compound, space group, method, energy of mixing from Ga2Se5 and Al2Se5 in the I4/m structure [meV/atom]
AlGaSe5, I-4, AM05, 1.370